With r2SCAN, we obtain for HfZr₂CoNi₂Al₃ (Amm2, #38) (biaxially strained by +2% in the (001) plane) a maximum distance from Al to its first-shell neighbors of 3.047 Å and a strain component in the direction normal to (001) of -1.864 %.
Calculations on Ti₂CdCl₄ (C2/m, #12) (using the Ti₂CdBr₄ cell parameters) with PBEsol yield a mean nearest-neighbor separation of 2.575 Å and a ⟨d_NN⟩ (Cl site, 3-fold coordination) of 2.512 Å.
With N12, we obtain for AgTi₇ (Fm-3m, #225) a formation energy from the elements of 0.11 eV per atom.
Calculations on indium sulfide (R-3c, #167) (shear strain of +3.6% between the [11-20] and [1-100] directions) with GLLB-SC (remark: doubtful) yield a harmonic mean of the directional hole effective masses of 0.719 m₀.
Calculations on Sb₂Se₃S (Cm, #8) with HSE06+D3 yield a volume per atom of 26.8 Å³ per atom.
With r2SCAN+D3(BJ), we obtain for C₈H₂₀AsLiO₄ (C2/c, #15) (remark: doubtful: two programs disagree under rVV10) a volume per atom of 8.9 Å³ per atom.
Calculations on Al₇P₂As₄Sb (R3m, #160) (under an applied pressure of 4 GPa) with GFN1-xTB (tight binding) yield a volume per atom of 20.9 Å³ per atom.
Calculations on FePtSe₄ (P2₁/c, #14) (using the FeNiSe₄ cell parameters) with PBEsol yield a DOS near E_F (about ±0.4 eV) of 0.653 states/eV per atom, a Hill-averaged shear modulus G_H of 79.80 GPa, an isotropic Young's modulus in the Voigt–Reuss–Hill (VRH) scheme of 209.6 GPa, a ν_H of 0.313, a longitudinal acoustic velocity (polycrystalline average) of 5.469 km/s and an aggregate shear-wave velocity V_S of 2.852 km/s.
With optB88-vdW, we obtain for C₆H₆O₄ (P2₁, #4) (under an applied pressure of 1 GPa) (remark: doubtful) a harmonic mean of the directional hole effective masses of 3.179 m₀.
With PET-MAD-S 1.6 (machine-learned potential), we obtain for HgCu₅ (P4/mmm, #123) (remark: without LO-TO splitting) a highest phonon wavenumber at q = 0 (without LO–TO splitting) of 227 cm-1.
Calculations on BiSb₃S₂Se₂Te₂ (Cm, #8) with PET-MAD-S 1.6 (machine-learned potential) (remark: doubtful: it includes the strain energy of another functional's geometry) yield a formation energy from the elements of -0.27 eV per atom.
With MEAM (force field), we obtain for CoV (Pm-3m) a volume per atom of 11.3 Å³ per atom.